Calculated properties

Compound  Case  Functional  Remark  Result
W substituting on the Si site at the (211) twin interface in C11b-type WSi2  on an Si site 1.2 Å from the boundary plane, one antisite atom per 0.85 nm²  r2SCAN meta-GGA  not checked against measurements  segregation energy relative to a substitutional site in bulk WSi2 (negative = favorable segregation) -1.81 eV
Sb substituting for Si at the tetragonal WSi2(110)/Ti-terminated TiN(111) coincidence interface  A = 0.71 nm² per solute, coincidence lattice of 4:9 surface meshes, azimuthal rotation 0.2°, TiN strained by 1.2% and 0.4%  DFT (PBEsol)  not checked against measurements; an idealized interface, with no sites tried inside the TiN  minimum segregation energy over all sites, relative to a substitutional site in bulk WSi2 (negative if bound) -0.81 eV